First-principles data

When the (11-20) surface of InAlPAs (R3m) (16.3 Å film) is calculated with r2SCAN+rVV10, the valence band maximum below the vacuum level is 5.3 eV.

When the (110) surface of GeSiO4 (C222_1) (10.2 Å film) is calculated with DFT-HSE06 (remark: doubtful: a label or description may not fit the structure that was computed), the valence band maximum below the vacuum level is 9.7 eV.